Calculated properties

harmonic transition-state theory on r²SCAN+rVV10//rev-vdW-DF2 gives dissociation of adsorbed BH$_{2}$OC(CH$_{3}$)(CHC(CH$_{3}$)(O)) into acac* and BH$_{2}$* on Mo(110) (acac: acetylacetonate) (remark: the same calculation in rev-vdW-DF2 missed its lab check on barriers) a log10 of the forward rate coefficient in s⁻¹ at 200 °C of 8.8, a log10 of the forward rate coefficient in s⁻¹ at 300 °C of 9.7, a log10 of the forward rate coefficient in s⁻¹ at 400 °C of 10.3, a base-10 logarithm of the per-site reverse rate constant in s⁻¹ at 300 °C and unit coverages of 4.2 and a log10 of the reaction probability per gas-surface collision at 300 °C of 0.0.